Relaxed structures from a DFT study of C at the Σ5 (310)[001] symmetric tilt grain boundary in bcc Ta

They can include metastable forms and reference structures, such as a clean host or a free molecule. Learned potentials proposed many of the starting structures, and made any amorphous part.

A periodic cell (CTa152), relaxed in r2SCAN with the first 24 atoms held:
153
Lattice="9.9145 0 0 -3.3048 10.4508 0 0 0 27.0863" pbc="T T T"
Ta 5.351 3.346 0.003
Ta 3.698 8.571 0.003
Ta 8.88 0.221 0.756
Ta 2.652 3.876 0.762
Ta 7.227 5.446 0.756
Ta 1 9.101 0.762
Ta 0.131 5.196 1.032
Ta -1.521 10.422 1.032
Ta 4.112 1.633 1.996
Ta 0.39 2.349 1.955
Ta 2.46 6.859 1.996
Ta -1.262 7.575 1.955
Ta 3.286 4.246 25.09
Ta -0.436 4.962 25.131
Ta 1.633 9.471 25.09
Ta -2.088 10.188 25.131
Ta 0.958 2.584 26.054
Ta -0.695 7.809 26.054
Ta 3.478 1.263 26.324
Ta 8.053 2.833 26.33
Ta 1.826 6.488 26.324
Ta 6.401 8.059 26.33
Ta 6.177 0.733 27.083
Ta 4.524 5.959 27.083
Ta 7.126 2.411 2.05
Ta 5.472 7.636 2.048
Ta 5.129 4.545 2.743
Ta 3.48 9.768 2.747
Ta -1.277 4.451 3.175
Ta -2.933 9.676 3.169
Ta 2.098 4.325 3.306
Ta 0.448 9.549 3.304
Ta 2.058 1.289 4.131
Ta 8.649 1.286 4.1
Ta 0.412 6.511 4.128
Ta 6.999 6.515 4.095
Ta 5.445 1.311 4.271
Ta 3.795 6.542 4.272
Ta 7.021 3.426 5.134
Ta 5.371 8.657 5.133
Ta 3.772 3.347 5.214
Ta -1.262 8.569 5.242
Ta 2.119 8.568 5.221
Ta 0.384 3.341 5.255
Ta 0.416 0.264 6.244
Ta 7.032 0.262 6.223
Ta -1.224 5.48 6.243
Ta 5.383 5.504 6.212
Ta 3.689 0.221 6.254
Ta 2.033 5.45 6.27
Ta 5.384 2.37 7.246
Ta 2.06 2.332 7.295
Ta 8.653 2.34 7.317
Ta 0.403 7.544 7.314
Ta 3.75 7.601 7.264
Ta 7.031 7.58 7.304
Ta 6.991 4.517 8.246
Ta 3.682 4.491 8.282
Ta 2.002 9.67 8.296
Ta 5.398 9.71 8.287
Ta -1.224 9.613 8.405
Ta 0.42 4.347 8.51
Ta 3.659 1.263 9.243
Ta 2.015 6.506 9.27
Ta 6.954 1.239 9.391
Ta 5.371 6.578 9.406
Ta 0.431 1.408 9.492
Ta -1.226 6.542 9.455
Ta 3.681 8.717 10.236
Ta 5.359 3.525 10.261
Ta 8.334 3.402 10.371
Ta 7.066 8.629 10.361
C 0.496 3.345 10.547
Ta 2.563 3.319 10.828
Ta 0.66 8.494 10.787
Ta 0.341 5.352 11.446
Ta 1.995 0.182 11.471
Ta 8.658 0.263 11.572
Ta 4.965 0.979 11.557
Ta 6.972 5.547 11.637
Ta 3.385 6.193 11.571
Ta 0.225 2.447 12.609
Ta 5.678 7.958 12.551
Ta 7.297 2.596 12.651
Ta -1.417 7.592 12.772
Ta 3.123 9.198 12.786
Ta 4.812 3.928 12.86
Ta 2.902 1.868 13.547
Ta 1.271 7.086 13.541
Ta 0.413 9.689 13.541
Ta 2.109 4.502 13.578
Ta 5.568 1.266 14.335
Ta -0.612 4.98 14.277
Ta 3.978 6.601 14.321
Ta -2.289 10.222 14.28
Ta 8.146 0.025 14.578
Ta 6.507 5.316 14.593
Ta 7.837 2.875 15.53
Ta 6.225 8.097 15.53
Ta 2.479 8.806 15.544
Ta 1.092 2.778 15.552
Ta 4.172 3.54 15.572
Ta -0.534 8.014 15.584
Ta 3.105 0.667 16.286
Ta 1.461 5.907 16.306
Ta 9.536 0.75 16.736
Ta 7.905 5.981 16.744
Ta 6.161 0.892 16.871
Ta 4.497 6.102 16.86
Ta -0.378 3.911 17.644
Ta 6.193 3.933 17.691
Ta -2.031 9.146 17.659
Ta 4.536 9.145 17.683
Ta 2.797 3.894 17.811
Ta 1.157 9.13 17.825
Ta 1.242 1.782 18.687
Ta -0.403 7.011 18.691
Ta 4.478 1.866 18.774
Ta 7.871 1.87 18.797
Ta 2.83 7.09 18.773
Ta 6.218 7.095 18.795
Ta 1.228 4.943 19.782
Ta 4.568 4.986 19.815
Ta 7.849 4.958 19.787
Ta -0.428 10.17 19.788
Ta 2.919 10.211 19.817
Ta 6.195 10.18 19.789
Ta 2.861 2.838 20.82
Ta 1.207 8.063 20.821
Ta -0.413 2.872 20.854
Ta 6.207 2.882 20.855
Ta -2.066 8.098 20.857
Ta 4.555 8.106 20.852
Ta 1.212 0.734 21.852
Ta 4.601 0.735 21.862
Ta -0.44 5.957 21.851
Ta 2.95 5.96 21.861
Ta 7.844 0.817 21.954
Ta 6.191 6.042 21.954
Ta 4.621 3.926 22.809
Ta 2.968 9.15 22.808
Ta 1.239 3.902 22.961
Ta 7.818 3.903 22.989
Ta -0.414 9.128 22.964
Ta 6.165 9.128 22.989
Ta 2.93 1.714 23.781
Ta 1.277 6.938 23.78
Ta -0.456 1.84 23.916
Ta -2.108 7.066 23.915
Ta 5.954 1.929 24.34
Ta 4.301 7.155 24.341
Ta 6.298 5.024 25.038
Ta 4.645 10.249 25.038

A periodic cell (CTa151), relaxed in r2SCAN with the first 24 atoms held:
152
Lattice="9.9145 0 0 -3.3048 10.4508 0 0 0 27.0863" pbc="T T T"
Ta 5.351 3.346 0.003
Ta 3.698 8.571 0.003
Ta 8.88 0.221 0.756
Ta 2.652 3.876 0.762
Ta 7.227 5.446 0.756
Ta 1 9.101 0.762
Ta 0.131 5.196 1.032
Ta -1.521 10.422 1.032
Ta 4.112 1.633 1.996
Ta 0.39 2.349 1.955
Ta 2.46 6.859 1.996
Ta -1.262 7.575 1.955
Ta 3.286 4.246 25.09
Ta -0.436 4.962 25.131
Ta 1.633 9.471 25.09
Ta -2.088 10.188 25.131
Ta 0.958 2.584 26.054
Ta -0.695 7.809 26.054
Ta 3.478 1.263 26.324
Ta 8.053 2.833 26.33
Ta 1.826 6.488 26.324
Ta 6.401 8.059 26.33
Ta 6.177 0.733 27.083
Ta 4.524 5.959 27.083
Ta 7.116 2.397 2.066
Ta 5.467 7.631 2.056
Ta 5.12 4.538 2.75
Ta 3.46 9.761 2.745
Ta -1.281 4.432 3.183
Ta -2.941 9.669 3.18
Ta 2.103 4.314 3.313
Ta 0.452 9.534 3.318
Ta 2.066 1.274 4.135
Ta 8.633 1.257 4.127
Ta 6.992 6.495 4.103
Ta 0.407 6.49 4.16
Ta 5.439 1.272 4.316
Ta 3.78 6.52 4.298
Ta 3.765 3.32 5.244
Ta 7.031 3.381 5.163
Ta 5.352 8.633 5.155
Ta 0.377 3.321 5.261
Ta -1.256 8.542 5.266
Ta 2.098 8.542 5.285
Ta 0.4 0.217 6.262
Ta 3.689 0.183 6.31
Ta 7.021 0.209 6.309
Ta -1.227 5.446 6.27
Ta 2.012 5.416 6.292
Ta 5.38 5.449 6.252
Ta 2.024 2.295 7.29
Ta 5.409 2.312 7.3
Ta 3.684 7.549 7.308
Ta 7.056 7.554 7.292
Ta 8.668 2.278 7.369
Ta 0.42 7.519 7.412
Ta 7.096 4.364 8.319
Ta 3.613 4.374 8.368
Ta -1.252 9.565 8.417
Ta 2.045 9.621 8.448
Ta 5.392 9.636 8.365
Ta 0.432 4.388 8.471
Ta 3.608 1.258 9.21
Ta 5.41 6.371 9.185
Ta 0.438 1.277 9.429
Ta -1.236 6.486 9.51
Ta 2.005 6.465 9.498
Ta 6.99 1.163 9.587
Ta 5.366 3.438 10.301
Ta 8.723 3.339 10.437
Ta 3.858 8.412 10.375
Ta 6.97 8.437 10.511
Ta 0.477 8.594 10.681
Ta 2.325 3.215 10.951
C 5.394 7.055 11.212
Ta 1.882 0.223 11.525
Ta 3.742 5.654 11.526
Ta 8.89 0.145 11.623
Ta 4.613 1.092 11.623
Ta 0.381 5.386 11.598
Ta 6.908 5.514 11.682
Ta 7.246 2.358 12.476
Ta 3.076 9.718 12.532
Ta -1.471 7.587 12.838
Ta 0.139 2.51 12.904
Ta 4.882 3.648 13.026
Ta 5.118 7.918 13.143
Ta 1.656 7.194 13.192
Ta 0.36 9.625 13.545
Ta 2.782 1.901 13.692
Ta 2.304 4.68 13.912
Ta -0.574 5.123 14.246
Ta -2.325 10.22 14.312
Ta 5.466 1.093 14.366
Ta 8.15 0.248 14.533
Ta 6.289 5.518 14.503
Ta 7.654 3.032 15.367
Ta 2.825 8.59 15.399
Ta -0.433 8.037 15.545
Ta 1.034 2.889 15.611
Ta 4.432 3.236 15.749
Ta 6.274 8.189 15.658
Ta 2.972 0.739 16.412
Ta 1.302 6.077 16.397
Ta 4.404 6.231 16.475
Ta 7.903 6.066 16.622
Ta 9.523 0.853 16.752
Ta 6.254 0.967 16.866
Ta -0.452 4.012 17.615
Ta 1.241 9.227 17.629
Ta 2.777 4.044 17.651
Ta 6.194 4.094 17.677
Ta -2.025 9.216 17.685
Ta 4.558 9.251 17.658
Ta -0.381 7.127 18.635
Ta 2.892 7.175 18.614
Ta 1.253 1.888 18.682
Ta 4.478 1.972 18.718
Ta 6.17 7.158 18.695
Ta 7.858 1.963 18.806
Ta 1.234 5.04 19.704
Ta 7.838 5.054 19.745
Ta -0.398 10.236 19.722
Ta 4.525 5.064 19.76
Ta 2.902 10.274 19.773
Ta 6.204 10.252 19.787
Ta -0.412 2.947 20.839
Ta 2.85 2.91 20.797
Ta 6.189 2.956 20.829
Ta 1.219 8.117 20.768
Ta -2.057 8.159 20.813
Ta 4.553 8.165 20.802
Ta 1.215 0.791 21.827
Ta 4.595 0.796 21.812
Ta -0.437 6.018 21.808
Ta 2.945 6.026 21.805
Ta 7.839 0.867 21.942
Ta 6.183 6.102 21.91
Ta 4.617 3.979 22.787
Ta 2.964 9.19 22.775
Ta 1.242 3.957 22.936
Ta -0.406 9.173 22.936
Ta 7.812 3.947 22.969
Ta 6.167 9.166 22.968
Ta 2.93 1.735 23.772
Ta 1.281 6.962 23.763
Ta -0.456 1.87 23.901
Ta -2.102 7.101 23.888
Ta 5.945 1.954 24.331
Ta 4.291 7.181 24.329
Ta 6.306 5.049 25.034
Ta 4.645 10.263 25.03

A periodic cell (Ta152), relaxed in r2SCAN with the first 24 atoms held:
152
Lattice="9.9145 0 0 -3.3048 10.4508 0 0 0 27.0863" pbc="T T T"
Ta 5.351 3.346 0.003
Ta 3.698 8.571 0.003
Ta 8.88 0.221 0.756
Ta 2.652 3.876 0.762
Ta 7.227 5.446 0.756
Ta 1 9.101 0.762
Ta 0.131 5.196 1.032
Ta -1.521 10.422 1.032
Ta 4.112 1.633 1.996
Ta 0.39 2.349 1.955
Ta 2.46 6.859 1.996
Ta -1.262 7.575 1.955
Ta 3.286 4.246 25.09
Ta -0.436 4.962 25.131
Ta 1.633 9.471 25.09
Ta -2.088 10.188 25.131
Ta 0.958 2.584 26.054
Ta -0.695 7.809 26.054
Ta 3.478 1.263 26.324
Ta 8.053 2.833 26.33
Ta 1.826 6.488 26.324
Ta 6.401 8.059 26.33
Ta 6.177 0.733 27.083
Ta 4.524 5.959 27.083
Ta 7.123 2.411 2.05
Ta 5.471 7.637 2.05
Ta 5.125 4.545 2.745
Ta 3.473 9.77 2.745
Ta -1.283 4.455 3.175
Ta -2.935 9.68 3.175
Ta 2.102 4.328 3.307
Ta 0.45 9.553 3.307
Ta 2.063 1.291 4.126
Ta 8.641 1.292 4.103
Ta 0.41 6.517 4.126
Ta 6.988 6.517 4.103
Ta 5.446 1.316 4.281
Ta 3.794 6.541 4.281
Ta 7.015 3.433 5.14
Ta 5.363 8.659 5.14
Ta 0.384 3.349 5.241
Ta 3.773 3.353 5.229
Ta -1.268 8.574 5.241
Ta 2.121 8.578 5.229
Ta 0.41 0.264 6.237
Ta 7.032 0.274 6.241
Ta -1.242 5.489 6.237
Ta 5.38 5.499 6.241
Ta 3.686 0.23 6.269
Ta 2.033 5.456 6.269
Ta 2.05 2.337 7.305
Ta 8.672 2.347 7.308
Ta 5.396 2.38 7.276
Ta 0.397 7.562 7.304
Ta 3.743 7.606 7.276
Ta 7.019 7.573 7.308
Ta 3.656 4.484 8.316
Ta 7.045 4.488 8.304
Ta 2.004 9.71 8.316
Ta 5.392 9.713 8.304
Ta 0.414 4.403 8.405
Ta -1.238 9.628 8.405
Ta 3.637 1.294 9.266
Ta 1.984 6.52 9.265
Ta 0.441 1.318 9.442
Ta 7.02 1.321 9.418
Ta -1.211 6.544 9.441
Ta 5.367 6.546 9.418
Ta 5.327 3.508 10.239
Ta 3.673 8.733 10.24
Ta 8.712 3.381 10.37
Ta 7.059 8.606 10.371
Ta 2.303 3.289 10.798
Ta 0.651 8.515 10.799
Ta 1.959 0.195 11.494
Ta 4.978 0.971 11.548
Ta 0.305 5.421 11.495
Ta 3.325 6.196 11.547
Ta 8.685 0.261 11.589
Ta 7.032 5.487 11.589
Ta 7.303 2.647 12.518
Ta 5.651 7.872 12.519
Ta 0.204 2.384 12.787
Ta 4.776 3.95 12.784
Ta -1.448 7.611 12.787
Ta 3.125 9.177 12.785
Ta 2.907 1.872 13.544
Ta 2.079 4.485 13.541
Ta 1.254 7.098 13.545
Ta 0.429 9.712 13.542
Ta 5.608 1.344 14.302
Ta -0.623 4.998 14.3
Ta 3.955 6.565 14.301
Ta -2.275 10.222 14.3
Ta 8.13 0.023 14.572
Ta 6.477 5.245 14.572
Ta 7.869 2.867 15.502
Ta 4.147 3.584 15.539
Ta 6.215 8.093 15.501
Ta 2.497 8.809 15.539
Ta 1.133 2.806 15.592
Ta -0.518 8.031 15.593
Ta 3.131 0.677 16.29
Ta 1.479 5.902 16.289
Ta 9.541 0.764 16.717
Ta 7.887 5.99 16.717
Ta 6.155 0.891 16.848
Ta 4.502 6.117 16.848
Ta -0.384 3.928 17.646
Ta -2.036 9.153 17.645
Ta 6.194 3.928 17.669
Ta 4.542 9.154 17.669
Ta 2.811 3.905 17.823
Ta 1.159 9.13 17.822
Ta 1.242 1.788 18.682
Ta -0.411 7.014 18.681
Ta 4.484 1.869 18.77
Ta 7.873 1.871 18.783
Ta 2.831 7.094 18.77
Ta 6.22 7.096 18.783
Ta 1.224 4.948 19.784
Ta 4.572 4.99 19.811
Ta 7.847 4.958 19.78
Ta -0.428 10.173 19.783
Ta 2.92 10.215 19.811
Ta 6.195 10.183 19.78
Ta 2.86 2.842 20.818
Ta -0.415 2.874 20.849
Ta 6.208 2.884 20.845
Ta -2.067 8.1 20.849
Ta 1.207 8.067 20.818
Ta 4.555 8.11 20.845
Ta 1.211 0.736 21.846
Ta -0.442 5.961 21.846
Ta 4.601 0.738 21.857
Ta 7.843 0.818 21.948
Ta 2.949 5.963 21.857
Ta 6.191 6.044 21.947
Ta 4.621 3.926 22.806
Ta 2.968 9.152 22.806
Ta 1.238 3.904 22.961
Ta 7.816 3.903 22.984
Ta -0.414 9.129 22.96
Ta 6.163 9.129 22.984
Ta 2.929 1.714 23.779
Ta 1.277 6.939 23.779
Ta -0.456 1.841 23.913
Ta -2.109 7.067 23.912
Ta 5.952 1.93 24.34
Ta 4.3 7.156 24.34
Ta 6.298 5.024 25.037
Ta 4.645 10.249 25.037

A slab (Ta152, net moment 0.9 μB), relaxed in r2SCAN with the first 24 atoms held:
152
Lattice="9.9145 0 0 -3.3048 10.4508 0 0 0 38.6" pbc="T T F"
Ta 3.282 4.238 17.803
Ta -0.467 4.982 17.84
Ta 1.629 9.464 17.803
Ta -2.119 10.208 17.84
Ta 0.947 2.612 18.764
Ta -0.706 7.838 18.764
Ta 3.464 1.256 19.032
Ta 8.037 2.838 19.034
Ta 1.811 6.482 19.032
Ta 6.385 8.063 19.034
Ta 6.165 0.733 19.792
Ta 5.338 3.345 19.808
Ta 4.513 5.958 19.792
Ta 3.685 8.571 19.808
Ta 8.866 0.224 20.561
Ta 2.639 3.868 20.572
Ta 7.214 5.449 20.561
Ta 0.987 9.093 20.572
Ta 0.122 5.22 20.834
Ta -1.531 10.446 20.834
Ta 4.119 1.629 21.799
Ta 0.365 2.369 21.759
Ta 2.466 6.854 21.799
Ta -1.288 7.594 21.759
Ta 2.978 1.938 6.491
Ta 6.05 1.915 6.511
Ta 4.398 7.14 6.51
Ta 1.326 7.163 6.491
Ta 2.841 5.011 7.305
Ta -0.446 5.158 7.315
Ta 1.189 10.236 7.304
Ta -2.099 10.383 7.315
Ta 6.191 5.048 7.372
Ta 4.539 10.274 7.372
Ta 7.869 2.914 8.23
Ta 6.217 8.139 8.229
Ta 1.173 2.903 8.27
Ta -0.48 8.128 8.27
Ta 4.515 2.924 8.396
Ta 2.863 8.149 8.396
Ta 2.853 0.811 9.342
Ta 9.486 0.797 9.343
Ta 1.201 6.036 9.342
Ta 7.833 6.023 9.343
Ta 6.195 0.843 9.356
Ta 4.543 6.069 9.356
Ta -0.427 3.951 10.369
Ta 2.86 3.959 10.419
Ta 6.196 3.969 10.393
Ta -2.08 9.176 10.369
Ta 1.208 9.185 10.419
Ta 4.544 9.194 10.393
Ta 1.222 1.851 11.44
Ta -0.431 7.077 11.44
Ta 4.522 1.856 11.474
Ta 7.836 1.866 11.464
Ta 2.87 7.082 11.474
Ta 6.183 7.091 11.464
Ta 1.203 4.971 12.487
Ta 4.547 4.986 12.497
Ta 7.834 4.981 12.51
Ta -0.449 10.197 12.487
Ta 2.894 10.212 12.496
Ta 6.182 10.207 12.51
Ta -0.431 2.892 13.543
Ta 2.843 2.865 13.53
Ta 6.195 2.9 13.543
Ta -2.084 8.117 13.543
Ta 1.19 8.09 13.53
Ta 4.543 8.126 13.543
Ta 4.587 0.765 14.546
Ta 2.934 5.99 14.546
Ta 1.188 0.757 14.562
Ta -0.465 5.982 14.562
Ta 7.83 0.83 14.652
Ta 6.178 6.055 14.652
Ta 4.607 3.94 15.507
Ta 2.954 9.165 15.507
Ta 1.225 3.932 15.668
Ta 7.797 3.907 15.696
Ta 6.144 9.132 15.696
Ta -0.428 9.158 15.668
Ta 2.914 1.724 16.49
Ta 1.261 6.949 16.49
Ta -0.472 1.851 16.626
Ta -2.124 7.077 16.626
Ta 5.921 1.941 17.059
Ta 4.269 7.166 17.059
Ta 6.278 5.026 17.746
Ta 4.626 10.251 17.746
Ta 7.114 2.417 21.85
Ta 5.461 7.642 21.85
Ta 5.103 4.556 22.539
Ta 3.45 9.782 22.539
Ta -1.293 4.474 22.977
Ta -2.946 9.699 22.977
Ta 2.091 4.341 23.108
Ta 0.439 9.566 23.108
Ta 2.059 1.326 23.934
Ta 8.629 1.302 23.901
Ta 6.976 6.527 23.901
Ta 0.406 6.552 23.934
Ta 5.441 1.326 24.101
Ta 3.789 6.551 24.101
Ta 0.371 3.379 25.045
Ta 7.01 3.449 24.959
Ta -1.281 8.604 25.045
Ta 5.357 8.675 24.959
Ta 3.762 3.381 25.056
Ta 2.109 8.607 25.056
Ta 0.399 0.291 26.047
Ta -1.254 5.517 26.047
Ta 3.681 0.252 26.077
Ta 7.026 0.287 26.062
Ta 2.028 5.478 26.077
Ta 5.374 5.513 26.062
Ta 2.051 2.365 27.099
Ta 5.369 2.369 27.085
Ta 8.659 2.378 27.09
Ta 0.399 7.59 27.099
Ta 3.717 7.594 27.085
Ta 7.007 7.603 27.09
Ta 0.402 4.466 28.147
Ta 3.705 4.476 28.145
Ta 7.01 4.481 28.127
Ta -1.25 9.692 28.147
Ta 2.052 9.701 28.145
Ta 5.357 9.706 28.127
Ta 0.4 1.333 29.231
Ta 3.705 1.328 29.244
Ta 7.013 1.341 29.244
Ta -1.253 6.559 29.231
Ta 2.052 6.553 29.244
Ta 5.361 6.566 29.244
Ta 2.054 3.425 30.246
Ta 5.358 3.431 30.231
Ta 8.662 3.431 30.244
Ta 0.401 8.651 30.246
Ta 3.705 8.656 30.231
Ta 7.01 8.657 30.244
Ta 2.054 0.36 31.311
Ta 5.359 0.362 31.308
Ta 8.657 0.368 31.308
Ta 0.402 5.585 31.311
Ta 3.707 5.587 31.308
Ta 7.004 5.593 31.308
Ta 0.401 2.456 32.102
Ta 3.711 2.463 32.103
Ta 7.004 2.471 32.101
Ta -1.251 7.681 32.102
Ta 2.058 7.688 32.103
Ta 5.351 7.696 32.101

A slab (CTa152), relaxed in r2SCAN with the first 24 atoms held:
153
Lattice="9.9145 0 0 -3.3048 10.4508 0 0 0 38.6" pbc="T T F"
Ta 3.282 4.238 17.803
Ta -0.467 4.982 17.841
Ta 1.629 9.464 17.803
Ta -2.119 10.208 17.841
Ta 0.947 2.612 18.764
Ta -0.705 7.838 18.764
Ta 3.464 1.256 19.032
Ta 8.037 2.838 19.034
Ta 1.811 6.482 19.032
Ta 6.385 8.064 19.034
Ta 6.165 0.733 19.792
Ta 5.338 3.345 19.808
Ta 4.513 5.958 19.792
Ta 3.685 8.571 19.808
Ta 8.867 0.224 20.561
Ta 2.639 3.868 20.572
Ta 7.214 5.449 20.561
Ta 0.987 9.093 20.572
Ta 0.122 5.22 20.834
Ta -1.531 10.446 20.834
Ta 4.119 1.629 21.799
Ta 0.365 2.369 21.759
Ta 2.466 6.854 21.799
Ta -1.287 7.594 21.759
Ta 3.02 1.897 6.477
Ta 6.03 1.908 6.491
Ta 1.351 7.19 6.485
Ta 4.412 7.175 6.493
Ta 2.863 5.023 7.283
Ta 6.176 5.081 7.342
Ta -0.453 5.214 7.326
Ta 1.216 10.233 7.296
Ta -2.179 10.427 7.256
Ta 4.634 10.375 7.308
C -0.442 1.435 7.405
Ta 1.092 2.848 8.192
Ta 7.953 2.853 8.166
Ta 6.245 8.123 8.223
Ta -0.49 8.103 8.25
Ta 4.52 2.924 8.373
Ta 2.878 8.149 8.387
Ta 2.836 0.807 9.323
Ta 6.218 0.842 9.35
Ta 1.213 6.024 9.328
Ta 7.827 5.994 9.335
Ta 4.542 6.055 9.342
Ta 9.49 0.749 9.556
Ta -0.423 3.921 10.374
Ta 2.863 3.955 10.407
Ta 6.193 3.959 10.391
Ta -2.059 9.142 10.391
Ta 1.208 9.182 10.403
Ta 4.525 9.161 10.413
Ta -0.425 7.066 11.429
Ta 1.251 1.861 11.469
Ta 4.52 1.853 11.458
Ta 7.818 1.869 11.491
Ta 2.868 7.071 11.461
Ta 6.183 7.072 11.461
Ta 1.205 4.97 12.481
Ta 4.549 4.981 12.494
Ta 7.835 4.977 12.511
Ta -0.435 10.191 12.484
Ta 2.884 10.203 12.503
Ta 6.185 10.204 12.498
Ta 2.85 2.865 13.524
Ta 6.19 2.897 13.543
Ta -2.077 8.107 13.542
Ta 1.19 8.086 13.521
Ta 4.54 8.117 13.543
Ta -0.428 2.891 13.557
Ta 4.585 0.76 14.544
Ta 2.935 5.989 14.544
Ta 1.194 0.75 14.568
Ta -0.462 5.978 14.562
Ta 7.83 0.826 14.66
Ta 6.178 6.049 14.651
Ta 4.607 3.939 15.508
Ta 2.952 9.162 15.508
Ta 1.227 3.933 15.665
Ta 7.797 3.906 15.697
Ta 6.146 9.13 15.694
Ta -0.423 9.154 15.668
Ta 2.912 1.723 16.49
Ta 1.264 6.949 16.49
Ta -0.472 1.851 16.629
Ta -2.122 7.077 16.623
Ta 5.925 1.939 17.058
Ta 4.273 7.162 17.053
Ta 6.281 5.029 17.748
Ta 4.627 10.251 17.746
Ta 7.114 2.417 21.85
Ta 5.461 7.642 21.85
Ta 5.103 4.556 22.54
Ta 3.451 9.781 22.54
Ta -1.294 4.474 22.977
Ta -2.946 9.699 22.977
Ta 2.091 4.341 23.108
Ta 0.438 9.566 23.108
Ta 2.059 1.326 23.935
Ta 8.629 1.302 23.901
Ta 6.976 6.527 23.901
Ta 0.406 6.551 23.935
Ta 5.441 1.326 24.1
Ta 3.789 6.551 24.101
Ta 0.371 3.378 25.045
Ta 7.01 3.449 24.959
Ta -1.282 8.604 25.045
Ta 5.357 8.674 24.959
Ta 3.762 3.381 25.056
Ta 2.109 8.606 25.056
Ta 0.399 0.291 26.047
Ta -1.254 5.516 26.047
Ta 3.68 0.252 26.077
Ta 7.026 0.287 26.062
Ta 2.028 5.477 26.077
Ta 5.373 5.512 26.062
Ta 2.051 2.365 27.099
Ta 5.369 2.369 27.085
Ta 8.659 2.378 27.09
Ta 0.399 7.59 27.099
Ta 3.716 7.594 27.085
Ta 7.007 7.603 27.09
Ta 0.402 4.466 28.147
Ta 3.704 4.476 28.145
Ta 7.01 4.481 28.127
Ta -1.25 9.691 28.147
Ta 2.052 9.701 28.145
Ta 5.357 9.706 28.127
Ta 0.4 1.333 29.231
Ta 3.705 1.328 29.244
Ta 7.013 1.34 29.244
Ta -1.253 6.558 29.231
Ta 2.052 6.553 29.244
Ta 5.361 6.566 29.244
Ta 2.054 3.425 30.246
Ta 5.357 3.43 30.231
Ta 8.662 3.431 30.244
Ta 0.401 8.65 30.246
Ta 3.705 8.656 30.231
Ta 7.01 8.656 30.244
Ta 2.054 0.36 31.311
Ta 5.359 0.361 31.308
Ta 8.657 0.368 31.308
Ta 0.402 5.585 31.311
Ta 3.707 5.587 31.308
Ta 7.004 5.593 31.308
Ta 0.401 2.455 32.102
Ta 3.711 2.462 32.103
Ta 7.004 2.471 32.101
Ta -1.251 7.681 32.102
Ta 2.058 7.688 32.103
Ta 5.351 7.696 32.101
